Calculated properties

compound  space group  functional  remark  bulk-to-shear modulus ratio  compressional wave velocity [km s⁻¹]  shear sound velocity [km s⁻¹]  Debye-averaged speed of sound [km s⁻¹]  Debye temperature (ΘD) [K]  minimum lattice thermal conductivity κ_min [W m-1 K-1]
Ba5SrMg4  P4/mmm, no. 123  r²SCAN  metallic, and in good metals electrons carry most of the heat  1.42  2.96  1.78  1.97  164  0.28
PbDyCuSe3  Pnma  r²SCAN  -  2.02  3.37  1.84  2.05  211  0.47
NdPd2Ge  Pnma, no. 62  r²SCAN  metallic, and in good metals electrons carry most of the heat  3.14  4.24  2.01  2.26  251  0.64
La2SnO2S3  Pnma, no. 62  r²SCAN  -  1.83  4.75  2.67  2.97  322  0.74
Au8Sb  I4/mmm  r²SCAN  metallic, and in good metals electrons carry most of the heat  13.3  2.95  0.77  0.88  99  0.36
Pd4GeSi3  Pm  r²SCAN  metallic, and in good metals electrons carry most of the heat  2.47  5.46  2.80  3.14  378  1.0
TaV2Sn  P4/mmm, no. 123  r²SCAN  metallic, and in good metals electrons carry most of the heat  1.58  4.87  2.85  3.16  367  0.90
La3TiP5  P63/mcm  r²SCAN  metallic, and in good metals electrons carry most of the heat  1.76  5.12  2.91  3.24  347  0.79
Rh2Cu  P-3m1, no. 164  r²SCAN  metallic, and in good metals electrons carry most of the heat  2.13  5.80  3.11  3.48  439  1.2
Sr2ZrRh4Sb3  P-4m2, no. 115  r²SCAN  metallic, and in good metals electrons carry most of the heat  3.01  4.43  2.13  2.39  255  0.62
Ba5WN5  C2/m, no. 12  r²SCAN+rVV10  -  2.06  3.22  1.75  1.95  197  0.43
Sr2Mg16Zn  R3m  r²SCAN  metallic, and in good metals electrons carry most of the heat  1.48  5.49  3.27  3.62  368  0.78